Simulation summary

Y2ScNi9 (R-3m), at 6 GPa by r2SCAN meta-GGA -> net magnetic moment 0.14 μB per atom
NiScNO (#47) by DFT (PBEsol) -> net magnetic moment 0.00 μB per atom
MnMg$_{2}$N$_{3}$ (#2), [001] axis strained uniaxially by -2% by DFT (PBEsol) -> net magnetic moment 0.00 μB per atom
hexagonal close-packed Ni, -2% equibiaxial strain in (10$\bar{1}$0) by LDA (VWN) -> net magnetic moment 0.59 μB per atom [experiment: unstrained Ni (fcc, Fm-3m): saturation moment per atom 0.604 μB]
La2Ni3MnGe4 (P-4m2) by AM05 -> net magnetic moment 0.28 μB per atom
Co$_{4}$IrZr (#216), [001] axis strained uniaxially by +1% by r2SCAN meta-GGA -> net magnetic moment 1.20 μB per atom
C$_{4}$H$_{12}$Br$_{2}$CuN$_{20}$ (#104), using the C$_{4}$H$_{12}$Cl$_{2}$CuN$_{20}$ cell parameters by r2SCAN-L -> net magnetic moment 0.03 μB per atom
Ir$_{8}$ReMn (#83), ++− spin pattern by MS1 -> net magnetic moment 0.09 μB per atom
MnSr$_{2}$O$_{3}$ (#15), -2% equibiaxial strain in (001) by r2SCAN meta-GGA (remark: not the ground state) -> net magnetic moment 0.83 μB per atom
NpSbTe (#129) by LDA (VWN) -> net magnetic moment 1.25 μB per atom
SrFe2O6 (P63/mcm) by N12 (remark: not the ground state) -> net magnetic moment 0.67 μB per atom
Pb2FeTaO6 (P4/mmm) by DFT-LDA (remark: not the ground state) -> net magnetic moment 0.28 μB per atom